DFT results

| Compound | Case | Method | Remark | Result |
|---|---|---|---|---|
| amorphous-phase Ga2O3 | O atom (bonded to 3 Ga; 3.19 Å from the defect) at an O vacancy holding one H (charge +1; as H on metal; the missing O was bonded to 3 Ga; nearest metals Ga at 1.7 Å, Ga at 1.9 Å, Ga at 2.3 Å, Ga at 3.0 Å and Ga at 3.7 Å) | r2SCAN | such values missed their lab check; a learned potential made the glass | ¹⁷O NMR quadrupolar coupling parameter C_Q 4.93 MHz; EFG asymmetry parameter η 0.54 |
| non-crystalline Ga-Zn oxide of metal composition Ga:Zn = 2:1 | O atom (bonded to 2 Ga and 1 Zn at 1.85 to 1.99 Å), defect-free, quenched sample 5 | LAK on r2SCAN geometries | such values missed their lab check; a learned potential made the glass | ¹⁷O NMR quadrupolar coupling parameter C_Q 5.38 MHz |
| non-crystalline In-Zn oxide of metal composition In:Zn = 2:1 | O atom (bonded to 2 In and 2 Zn at 1.95 to 2.24 Å), defect-free, quenched sample 8 | r2SCAN with semicore states | such values missed their lab check; a learned potential made the glass | ¹⁷O NMR quadrupolar coupling parameter C_Q 1.79 MHz |
| amorphous In-Ga-Zn oxide (In:Ga:Zn = 2:3:1) | O atom (bonded to 2 Ga and 1 Zn; to 2 Ga without the defect; 2.88 Å from the defect) at an O vacancy holding one H (charge -1; as H on metal; the missing O was bonded to 1 In, 2 Ga and 1 Zn; nearest metals Ga at 1.6 Å, Ga at 1.8 Å, Zn at 2.5 Å, In at 2.8 Å and Ga at 3.3 Å) | LAK on r2SCAN geometries | such values missed their lab check; a learned potential made the glass; metals trap two of the electrons, and in HSE06 such forms are almost never as stable as charge +1 | ¹⁷O NMR quadrupolar coupling parameter C_Q -2.57 MHz |
| non-crystalline Ga-Zn oxide of metal composition Ga:Zn = 1:2 | O atom (bonded to 2 Ga and 1 Zn; 1.85 Å from the defect) at interstitial H (charge +1; as a hydroxyl; nearest metals Zn at 2.4 Å, Zn at 2.5 Å, Ga at 2.6 Å, Zn at 2.7 Å and Ga at 3.4 Å) | HSE06 on r2SCAN geometries | such values missed their lab check; a learned potential made the glass; includes a lasting rearrangement of the glass | ¹⁷O NMR quadrupolar coupling parameter C_Q 5.19 MHz |
| InGaZnO4 (amorphous, low density, 5.24 g/cm³) | O atom (bonded to 1 In, 1 Ga and 1 Zn; 3.98 Å from the defect) at interstitial H (charge +1; as a hydroxyl; nearest metals Zn at 2.4 Å, Zn at 2.4 Å, Zn at 2.7 Å, In at 2.8 Å and Ga at 2.9 Å) | HSE06 on r2SCAN geometries | such values missed their lab check; a learned potential made the glass; includes a lasting rearrangement of the glass | ¹⁷O NMR quadrupolar coupling parameter C_Q 5.61 MHz |
| non-crystalline Ga-Zn oxide of metal composition Ga:Zn = 5:1 | O atom (bonded to 3 Ga and 1 Zn; 3.76 Å from the defect) at an O vacancy (charge +2; the missing O was bonded to 3 Ga; nearest metals Ga at 2.2 Å, Ga at 2.4 Å, Ga at 2.5 Å, Ga at 2.5 Å and Ga at 2.8 Å) | r2SCAN | such values missed their lab check; a learned potential made the glass; includes a lasting rearrangement of the glass | ¹⁷O NMR quadrupolar coupling parameter C_Q 3.58 MHz; EFG asymmetry parameter η 0.73 |
| amorphous In-Ga-Zn oxide (In:Ga:Zn = 4:1:1) | O atom (bonded to 4 In; 3.80 Å from the defect) at interstitial H (charge -1; as H on metal; nearest metals Zn at 1.7 Å, In at 1.8 Å, Ga at 2.8 Å, In at 3.3 Å and In at 3.4 Å) | HSE06 on r2SCAN geometries | such values missed their lab check; a learned potential made the glass; usually not the lowest form at this charge | ¹⁷O NMR quadrupolar coupling parameter C_Q -2.19 MHz |
| amorphous InGaZnO_x (In/Ga/Zn molar ratio 2/1/3) | O atom (bonded to 2 In and 1 Zn; to 1 In, 1 Ga and 1 Zn without the defect; 2.88 Å from the defect) at an O vacancy (charge +2; the missing O was bonded to 1 Ga and 2 Zn; nearest metals Zn at 2.0 Å, Ga at 2.4 Å, Zn at 2.7 Å, Zn at 2.8 Å and Ga at 3.3 Å) | HSE06 on r2SCAN geometries | such values missed their lab check; a learned potential made the glass; includes a lasting rearrangement of the glass | ¹⁷O NMR quadrupolar coupling parameter C_Q 5.64 MHz |
| amorphous In-Ga-Zn oxide (In:Ga:Zn = 3:1:1) | O atom (bonded to 3 In; 2.69 Å from the defect) at interstitial H (charge -1; as H on metal; nearest metals Zn at 1.9 Å, In at 1.9 Å, In at 2.1 Å, In at 3.1 Å and In at 3.2 Å) | LAK on r2SCAN geometries | such values missed their lab check; a learned potential made the glass; usually not the lowest form at this charge; includes a lasting rearrangement of the glass | ¹⁷O NMR quadrupolar coupling parameter C_Q 3.59 MHz |
| amorphous InGaZnO_x (In/Ga/Zn molar ratio 1/1/4) | O atom (bonded to 1 In, 1 Ga and 2 Zn; 2.93 Å from the defect) at interstitial H (charge +1; as a hydroxyl; nearest metals Zn at 2.3 Å, Ga at 2.4 Å, Zn at 2.5 Å, Ga at 2.6 Å and Zn at 3.1 Å) | LAK on r2SCAN geometries | such values missed their lab check; a learned potential made the glass; includes a lasting rearrangement of the glass | ¹⁷O NMR quadrupolar coupling parameter C_Q 1.86 MHz |
| non-crystalline Ga-Zn oxide of metal composition Ga:Zn = 1:1 | O atom (bonded to 2 Ga and 2 Zn; 2.77 Å from the defect) at an O vacancy holding one H (charge +1; as H on metal; the missing O was bonded to 1 Ga and 3 Zn; nearest metals Zn at 2.0 Å, Zn at 2.0 Å, Ga at 2.1 Å, Zn at 2.1 Å and Ga at 3.2 Å) | r2SCAN | such values missed their lab check; a learned potential made the glass | ¹⁷O NMR quadrupolar coupling parameter C_Q 2.02 MHz; EFG asymmetry parameter η 0.45 |
| amorphous InGaZnO_x (In/Ga/Zn molar ratio 3/2/1) | O atom (bonded to 3 In and 1 Ga; 2.69 Å from the defect) at an O vacancy (charge 0; the missing O was bonded to 1 In, 2 Ga and 1 Zn; nearest metals In at 1.6 Å, Ga at 1.6 Å, Ga at 2.7 Å, Zn at 3.1 Å and Ga at 3.2 Å) | r2SCAN | such values missed their lab check; a learned potential made the glass; the structure isn't a minimum in HSE06 | ¹⁷O NMR quadrupolar coupling parameter C_Q 1.49 MHz; EFG asymmetry parameter η 0.86 |
| amorphous-phase In2O3 | O atom (bonded to 4 In; 3.42 Å from the defect) at an O vacancy holding one H (charge -1; as H on metal; the missing O was bonded to 3 In; nearest metals In at 1.7 Å, In at 1.9 Å, In at 2.2 Å, In at 3.3 Å and In at 3.7 Å) | HSE06 on r2SCAN geometries | such values missed their lab check; a learned potential made the glass; the structure isn't a minimum in HSE06; it may ionize in a larger cell; metals trap two of the electrons, and in HSE06 such forms are almost never as stable as charge +1 | ¹⁷O NMR quadrupolar coupling parameter C_Q -1.30 MHz |
| amorphous In-Ga-Zn oxide (In:Ga:Zn = 10:1:1) | O atom (bonded to 3 In and 1 Ga; 2.79 Å from the defect) at an O vacancy (charge +2; the missing O was bonded to 4 In; nearest metals In at 2.0 Å, In at 2.2 Å, In at 2.3 Å, In at 2.3 Å and Ga at 3.4 Å) | r2SCAN | such values missed their lab check; a learned potential made the glass | ¹⁷O NMR quadrupolar coupling parameter C_Q -0.92 MHz; EFG asymmetry parameter η 0.77 |
| amorphous InGaZnO_x (In/Ga/Zn molar ratio 1/3/2) | O atom (bonded to 2 Ga and 1 Zn; 4.00 Å from the defect) at an O vacancy with one H 2.6 Å away (charge -1; as H on metal; the missing O was bonded to 1 Ga and 3 Zn; the metals nearest to the vacant site are Ga at 1.5 Å, Zn at 1.7 Å, Zn at 1.8 Å, Zn at 3.0 Å and Ga at 3.3 Å) | HSE06 on r2SCAN geometries | such values missed their lab check; a learned potential made the glass; metals trap two of the electrons, and in HSE06 such forms are almost never as stable as charge +1 | ¹⁷O NMR quadrupolar coupling parameter C_Q 6.01 MHz |
| amorphous InGaZnO_x (In/Ga/Zn molar ratio 1/1/2) | O atom (of a hydroxyl; neighbours Ga at 1.87 Å (which has 4 O), In at 2.16 Å (5 O); H at 1.006 Å; 1.01 Å from the defect) at interstitial H (charge +1; as a hydroxyl; nearest metals Ga at 2.5 Å, Zn at 2.6 Å, Ga at 2.7 Å, In at 2.7 Å and In at 2.8 Å) | LAK on r2SCAN geometries | such values missed their lab check; a learned potential made the glass; includes a lasting rearrangement of the glass | ¹⁷O NMR quadrupolar coupling parameter C_Q 5.51 MHz; EFG asymmetry parameter η 0.52 |
| amorphous InGaZnO_x (In/Ga/Zn molar ratio 1/4/1) | O atom (bonded to 2 In and 1 Ga; 2.70 Å from the defect) at interstitial H (charge -1; as H on metal; nearest metals Ga at 1.6 Å, Zn at 1.8 Å, Ga at 2.8 Å, Ga at 2.9 Å and In at 3.1 Å) | r2SCAN | such values missed their lab check; a learned potential made the glass; usually not the lowest form at this charge; includes a lasting rearrangement of the glass | ¹⁷O NMR quadrupolar coupling parameter C_Q 5.17 MHz; EFG asymmetry parameter η 0.21 |
| amorphous In-Ga oxide (In:Ga = 2:1) | O atom (bonded to 1 In and 2 Ga; to 2 In and 2 Ga without the defect; 2.83 Å from the defect) at an O vacancy (charge +2; the missing O was bonded to 2 In and 1 Ga; nearest metals Ga at 2.6 Å, In at 2.6 Å, In at 2.8 Å, In at 3.2 Å and In at 3.4 Å) | LAK on r2SCAN geometries | such values missed their lab check; a learned potential made the glass; includes a lasting rearrangement of the glass | ¹⁷O NMR quadrupolar coupling parameter C_Q 5.20 MHz |
| amorphous In-Ga-Zn oxide (In:Ga:Zn = 1:2:1) | O atom (bonded to 1 In and 2 Ga; to 2 In and 1 Ga without the defect; 3.23 Å from the defect) at an O vacancy (charge +2; the missing O was bonded to 2 In, 1 Ga and 1 Zn; nearest metals Ga at 2.1 Å, In at 2.3 Å, Zn at 2.6 Å, In at 3.1 Å and Zn at 3.3 Å) | HSE06 on r2SCAN geometries | such values missed their lab check; a learned potential made the glass | ¹⁷O NMR quadrupolar coupling parameter C_Q -4.97 MHz |
| non-crystalline In-Zn oxide of metal composition In:Zn = 5:1 | O atom (bonded to 4 In; 2.88 Å from the defect) at an O vacancy holding two H (charge +2; as one H on metal and a hydroxyl; the missing O was bonded to 3 In; nearest metals In at 1.9 Å, In at 2.2 Å, In at 2.7 Å, In at 3.1 Å and In at 3.3 Å) | HSE06 on r2SCAN geometries | such values missed their lab check; a learned potential made the glass; the sign means little, as η is near 1 | ¹⁷O NMR quadrupolar coupling parameter C_Q 2.48 MHz |
| non-crystalline In-Zn oxide of metal composition In:Zn = 1:1 | O atom (bonded to 2 In and 2 Zn at 1.85 to 2.36 Å), defect-free, quenched sample 7 | LAK on r2SCAN geometries | such values missed their lab check; a learned potential made the glass | ¹⁷O NMR quadrupolar coupling parameter C_Q 2.53 MHz |
| amorphous In-Ga-Zn oxide (In:Ga:Zn = 5:1:6) | O atom (bonded to 1 In and 3 Zn; 3.04 Å from the defect) at interstitial H (charge +1; as a hydroxyl; nearest metals Zn at 2.5 Å, Zn at 2.5 Å, Zn at 2.5 Å, Zn at 2.6 Å and Zn at 2.8 Å) | LAK on r2SCAN geometries | such values missed their lab check; a learned potential made the glass; includes a lasting rearrangement of the glass | ¹⁷O NMR quadrupolar coupling parameter C_Q -1.16 MHz |
| non-crystalline In-Ga oxide of metal composition In:Ga = 1:5 | O atom (bonded to 1 In and 2 Ga at 1.88 to 2.14 Å), defect-free, quenched sample 8 | r2SCAN with semicore states | such values missed their lab check; a learned potential made the glass | ¹⁷O NMR quadrupolar coupling parameter C_Q 5.42 MHz |
| amorphous In-Ga-Zn oxide (In:Ga:Zn = 5:1:3) | O atom (bonded to 1 In, 1 Ga and 2 Zn; 3.36 Å from the defect) at an O vacancy holding one H (charge +1; as H on metal; the missing O was bonded to 2 In and 2 Zn; nearest metals Zn at 1.9 Å, Zn at 2.0 Å, In at 2.2 Å, In at 2.4 Å and Ga at 3.3 Å) | HSE06 on r2SCAN geometries | such values missed their lab check; a learned potential made the glass | ¹⁷O NMR quadrupolar coupling parameter C_Q -1.31 MHz |
| non-crystalline In-Ga oxide of metal composition In:Ga = 3:1 | O atom (bonded to 2 In and 1 Ga; 2.99 Å from the defect) at interstitial H (charge -1; as H on metal; nearest metals In at 1.9 Å, In at 1.9 Å, In at 2.4 Å, In at 3.1 Å and In at 3.2 Å) | r2SCAN | such values missed their lab check; a learned potential made the glass; usually not the lowest form at this charge | ¹⁷O NMR quadrupolar coupling parameter C_Q 5.73 MHz; EFG asymmetry parameter η 0.60 |
| non-crystalline In-Ga oxide of metal composition In:Ga = 1:1 | O atom (bonded to 3 In; 3.12 Å from the defect) at an O vacancy holding one H (charge +1; as H on metal; the missing O was bonded to 2 In and 1 Ga; nearest metals Ga at 1.7 Å, In at 2.2 Å, In at 2.3 Å, In at 3.6 Å and In at 3.7 Å) | LAK on r2SCAN geometries | such values missed their lab check; a learned potential made the glass | ¹⁷O NMR quadrupolar coupling parameter C_Q 5.39 MHz |
| non-crystalline Ga-Zn oxide of metal composition Ga:Zn = 1:5 | O atom (bonded to 2 Ga and 2 Zn; to 2 Ga and 1 Zn without the defect; 3.09 Å from the defect) at an O vacancy holding one H (charge -1; as H on metal; the missing O was bonded to 4 Zn; nearest metals Zn at 1.6 Å, Zn at 1.8 Å, Zn at 1.8 Å, Zn at 2.5 Å and Zn at 3.4 Å) | LAK on r2SCAN geometries | such values missed their lab check; a learned potential made the glass; metals trap two of the electrons, and in HSE06 such forms are almost never as stable as charge +1 | ¹⁷O NMR quadrupolar coupling parameter C_Q 3.54 MHz |
| non-crystalline In-Ga oxide of metal composition In:Ga = 1:2 | O atom (bonded to 1 In and 2 Ga at 1.82 to 2.10 Å), defect-free, quenched sample 7 | r2SCAN with semicore states | such values missed their lab check; a learned potential made the glass | ¹⁷O NMR quadrupolar coupling parameter C_Q 7.09 MHz |